Simulation summary

Q: What does r²SCAN give for Nb$_6$InSn (No. 38)?
A: The Nb 4d orbital occupancy per atom is 4.3, the occupied Nb 4d band center relative to the Fermi level is -1.90 eV, the In 5s orbital occupancy per atom is 1.0, the occupied In 5s band center relative to the Fermi level is -6.57 eV, the In 5p orbital occupancy per atom is 2.4 and the occupied In 5p band center relative to the Fermi level is -2.63 eV.

Q: What does r²SCAN give for TbNiZn (No. 189)?
A: The Tb 5d orbital occupancy per atom is 2.5, the occupied Tb 5d band center relative to the Fermi level is -2.26 eV, the Ni 3d orbital occupancy per atom is 9.0, the occupied Ni 3d band center relative to the Fermi level is -1.83 eV, the Zn 3d orbital occupancy per atom is 9.9 and the occupied Zn 3d band center relative to the Fermi level is -7.24 eV.

Task: estimate the r²SCAN result for La$_2$Pd$_6$Sb (No. 12).
Answer: La 5d orbital occupancy per atom 2.0, occupied La 5d band center relative to the Fermi level -2.80 eV, La 4f orbital occupancy per atom 0.2, occupied La 4f band center relative to the Fermi level -2.29 eV, Pd 4d orbital occupancy per atom 9.3 and occupied Pd 4d band center relative to the Fermi level -2.96 eV

Q: What does r²SCAN give for Ru2ZrGa (P4/mmm)?
A: The Ga 4p orbital occupancy per atom is 2.2 and the occupied Ga 4p band center relative to the Fermi level is -3.14 eV.

Q: What does r²SCAN+rVV10 give for C$_{10}$H$_8$CdCl$_2$N$_2$ (No. 15)?
A: The N 2p orbital occupancy per atom is 3.6, the normalized first moment of the occupied N 2p projected density of states about the VBM is -3.93 eV, the H 1s orbital occupancy per atom is 0.7, the normalized first moment of the occupied H 1s projected density of states about the VBM is -5.57 eV, the Cd 4d orbital occupancy per atom is 10 and the normalized first moment of the occupied Cd 4d projected density of states about the VBM is -6.17 eV.

Q: What does r²SCAN give for Zr$_3$Fe$_3$GaGe$_2$ (No. 189)?
A: The Ga 4p orbital occupancy per atom is 2.8, the occupied Ga 4p band center relative to the Fermi level is -2.89 eV, the Ge 4s orbital occupancy per atom is 1.3, the occupied Ge 4s band center relative to the Fermi level is -9.23 eV, the Ge 4p orbital occupancy per atom is 3.2 and the occupied Ge 4p band center relative to the Fermi level is -3.09 eV.

Task: estimate the r²SCAN result for ScPdZn (Cmcm).
Answer: Sc 3d orbital occupancy per atom 1.9, occupied Sc 3d band center relative to the Fermi level -2.00 eV, Pd 4d orbital occupancy per atom 9.4, occupied Pd 4d band center relative to the Fermi level -3.65 eV, Zn 3d orbital occupancy per atom 10 and occupied Zn 3d band center relative to the Fermi level -7.42 eV

Q: What does r²SCAN give for Rb$_2$IrAgH$_6$ (No. 164)?
A: The H 1s orbital occupancy per atom is 1.3 and the normalized first moment of the occupied H 1s projected density of states about the VBM is -2.78 eV.

Q: What does r²SCAN+rVV10 give for C$_2$H$_5$N$_3$OS (No. 14)?
A: The N 2p orbital occupancy per atom is 3.7, the normalized first moment of the occupied N 2p projected density of states about the VBM is -6.09 eV, the S 3p orbital occupancy per atom is 4.5 and the normalized first moment of the occupied S 3p projected density of states about the VBM is -1.12 eV.

Q: What does r²SCAN give for LaScSi (No. 129)?
A: The La 5d orbital occupancy per atom is 2.2, the occupied La 5d band center relative to the Fermi level is -1.78 eV, the La 4f orbital occupancy per atom is 0.1, the occupied La 4f band center relative to the Fermi level is -1.48 eV, the Sc 3d orbital occupancy per atom is 1.8 and the occupied Sc 3d band center relative to the Fermi level is -1.67 eV.

Task: estimate the r²SCAN result for La$_5$YAl$_6$ (No. 71).
Answer: La 5d orbital occupancy per atom 2.3, occupied La 5d band center relative to the Fermi level -1.91 eV, La 4f orbital occupancy per atom 0.2, occupied La 4f band center relative to the Fermi level -1.03 eV, Y 4d orbital occupancy per atom 2.1 and occupied Y 4d band center relative to the Fermi level -1.95 eV

Q: What does r²SCAN give for K$_2$AgAsO$_4$ (No. 82)?
A: The As 4p orbital occupancy per atom is 1.2, the normalized first moment of the occupied As 4p projected density of states about the VBM is -5.19 eV, the O 2p orbital occupancy per atom is 5.1 and the normalized first moment of the occupied O 2p projected density of states about the VBM is -2.96 eV.

Task: estimate the r²SCAN result for Y3Rh2IrZn3 (P-62m).
Answer: Zn 3d orbital occupancy per atom 10 and occupied Zn 3d band center relative to the Fermi level -7.24 eV

Q: What does r²SCAN give for HgGeF$_6$ (No. 148)?
A: The Hg 5d orbital occupancy per atom is 9.9, the normalized first moment of the occupied Hg 5d projected density of states about the VBM is -2.99 eV, the Ge 4s orbital occupancy per atom is 0.5, the normalized first moment of the occupied Ge 4s projected density of states about the VBM is -7.15 eV, the Ge 4p orbital occupancy per atom is 0.7 and the normalized first moment of the occupied Ge 4p projected density of states about the VBM is -4.11 eV.

Task: estimate the r²SCAN result for V$_2$MoRh (No. 123).
Answer: V 3d orbital occupancy per atom 3.8, occupied V 3d band center relative to the Fermi level -2.27 eV, Mo 4d orbital occupancy per atom 5.4, occupied Mo 4d band center relative to the Fermi level -2.56 eV, Rh 4d orbital occupancy per atom 8.2 and occupied Rh 4d band center relative to the Fermi level -3.74 eV

Task: estimate the r²SCAN+rVV10 result for FrAgNpSe$_3$ (No. 63).
Answer: Ag 4d orbital occupancy per atom 9.8, normalized first moment of the occupied Ag 4d projected density of states about the VBM -3.68 eV, Np 6d orbital occupancy per atom 2.3, Np 5f orbital occupancy per atom 4.0, normalized first moment of the occupied Np 5f projected density of states about the VBM -0.74 eV and Se 4p orbital occupancy per atom 4.6